Calculated properties

compound; method; remark; thermochemical reaction threshold ΔE(0 K) [eV]
loss of Cl⁻ from Y(SiH3)Cl2 on gas-phase electron attachment to leave neutral Y(SiH3)Cl; B2GP-PLYP-D3(BJ)//ωB97X-D3(BJ); not checked against measurements; 1.79